First-principles data

## hexagonal GaN, Nᵢ–Nᵢ complex, charge 0, C1 symmetry, local vibrational mode: the 3rd highest of 7 found about its light atoms
RPBE at r²SCAN's lattice results
harmonic frequency ω: 974 1/cm

## amorphous oxide of In and Zn in the atomic ratio 1:5, O atom (bonded to 4 Zn; 3.49 Å from the defect) at two interstitial H from a split H2 (charge 0; as one H on metal and a hydroxyl; the metals nearest to either H are Zn at 1.6 Å, Zn at 2.4 Å, Zn at 2.5 Å, In at 2.6 Å and In at 2.7 Å)
r2SCAN meta-GGA results
remark: such values missed their lab check; a learned potential made the glass; includes a lasting rearrangement of the glass
¹⁷O quadrupolar coupling constant C_Q: 1.51 MHz
electric field gradient asymmetry parameter: 0.72

## gas-phase dissociative ionization e⁻ + GeH(NMe2)2 → Ge(NMe2)2 + H⁺ + 2 e⁻
CCSD(T)//ωB97X-D3(BJ) results
remark: not checked against measurements
0 K thermochemical threshold energy: 14.88 eV

## the gas-phase ligand exchange Ni(acac)2 + Al(CH3)2Cl → Ni(acac)Cl + Al(acac)(CH3)2, acac: acetylacetonate
ωB97M-V//ωB97X-D3(BJ) results
remark: not checked against measurements; a ground state's spin is unsure
TS enthalpy at 298 K vs. separated reactants (triplet path, step 2 of 2): -93.7 kJ/mol

## surface reaction C₂H₅(ads) + O(ads) → CH₃CH(ads) + OH(ads) on Rh(100)
RPBE//rev-vdW-DF2 results
remark: not checked against measurements
reaction energy at infinite separation of the adsorbed species: -0.37 eV

## Ge in #227, interstitial Ti at the Lomer edge dislocation, Burgers vector 1/2⟨110⟩, line along ⟨110⟩, glide plane (001), core structure: 5/7 ring, one defect per 16.1 Å of line
HSE06 on r²SCAN geometries results
remark: the same calculation in r2SCAN missed its lab check in Si; may be much too strong, as the cell's other dislocations add to the shear; an electronic state is unsure; the crystal between the cell's cores is strongly sheared
binding energy to the dislocation (positive = attractive) at a Fermi level 0.05 eV above the VBM: 0.40 eV
binding energy to the dislocation (positive = attractive) at a Fermi level 0.14 eV above the VBM: 0.49 eV

## bare Ru(0001), band of the in-plane vibration of H bonded to three Ru (the lower in wavenumber of 2 such; 2 modes per cell) at the reacting site after the step SiH2* → SiH* + H* (earlier: SiH4 dissociates at its bond to H, then the fragment gives H to the face), 1.0 nm² cell
DFT (PBEsol) results
remark: such values missed their lab check in r2SCAN+rVV10; one H had left the Si atom beforehand, which the equation doesn't show; the product may have lower forms
intensity-weighted mean harmonic frequency: 767 1/cm

## amorphous In-Ga oxide (In:Ga = 1:2), Ga atom (bonded to 5 O; to 4 O without the defect; 2.63 Å from the defect) at an O vacancy (charge +2; the missing O was bonded to 3 Ga; nearest metals Ga at 1.9 Å, Ga at 2.2 Å, Ga at 2.6 Å, In at 2.8 Å and Ga at 3.1 Å)
r2SCAN meta-GGA results
remark: such values missed their lab check; a learned potential made the glass; includes a lasting rearrangement of the glass; the sign means little, as η is near 1
⁷¹Ga NMR quadrupolar coupling parameter C_Q: 16.1 MHz
electric field gradient asymmetry parameter: 0.92

## α-cristobalite SiO2(101) with 4.9 single silanols per nm², C atom (in C4H12NO3Si; bonded to 3 H and C; one of 2 alike) of the adsorbed product of the step O-SiH2(NEt2)* + O3 → O-SiH(NEt2)(OOOH)* (earlier: SiH2(NEt2)2 binds at O-H and loses NEt2 as HNEt2), coverage 0.61 per nm²
PBEsol ΔSCF on r²SCAN+rVV10 geometries results
remark: its lab check passed, but had no case like this; the product may have lower forms
BE(C 1s) relative to E_vac of the surface prior to adsorption (single-line experimental calibration): 290.21 eV

## gas-phase reaction YCl₃ + N₂H₄ → Y(NH₂NH)Cl₂ + HCl
ωB97X-D3(BJ) results
length of the reacting Y–Cl bond in the first reactant: 2.43 angstrom
MBO of the reacting Y–Cl bond in reactant 1: 1.02
Hirshfeld partial charge on the Y atom of the first reactant: 0.87 e
d(H–N) of the reacting bond in the second reactant: 1.02 angstrom
MBO(H–N) for the reacting bond in the second reactant: 0.99

## surface step AlH₃(N(CH₃)₃)* → AlH₂(N(CH₃)₃)* + H* on the Al/Ru-terminated RuAl(110) surface
harmonic transition-state theory on RPBE//rev-vdW-DF2 results
remark: it probably has a faster way to split
lg(k_fwd/s⁻¹) at 200 °C: 12.8
lg(k_fwd/s⁻¹) at 300 °C: 12.9
lg(k_fwd/s⁻¹) at 400 °C: 13.0
log10 of the reverse rate constant in s⁻¹ at 300 °C, per site at unit coverages: 10.0
log10 γ at 300 °C, γ = reaction probability per gas-surface collision: 0.0

## hydroxylated monoclinic HfO₂(1̄11) with terminal and bridging OH densities of 2.3 and 2.3 nm⁻² respectively, band of the Hf-Cl stretch of Cl bonded to Hf (2 modes per cell) at the reacting site after the step O-HfCl3* + H2O → O-HfCl2(OH)* + HCl (earlier: HfCl4 binds at O-H and loses Cl as HCl), cell covering 1.3 square nanometres
r²SCAN+rVV10 results
remark: the product may have lower forms
mean length of the bonds involved in the stretch: 2.353 angstrom
longitudinal Cartesian force constant between the bonded atoms: 12.7 eV/Å²